Computed values

## Mo on the Rh site at the coincidence interface between RhAl(110) and O-terminated α-quartz SiO₂(0001), 1 solute per 1.25 nm², 10:6 surface unit cell match, twist angle 0°, SiO₂ strain 0.9% and -1.1%
PBEsol results
remark: not checked against measurements; an idealized interface, with no sites tried inside the SiO2; the partner has distorted
E_seg,min (from a substitutional site in bulk RhAl, negative if bound): -1.95 eV

## Ge-for-Al substitution at the Σ5 (310)[001] symmetric tilt grain boundary in RhAl of CsCl type, segregation site: most open Al, boundary area per solute atom = 0.84 nm²
r2SCAN results
remark: not checked against measurements
ΔE_seg from a substitutional site in bulk RhAl (negative = attractive): -0.70 eV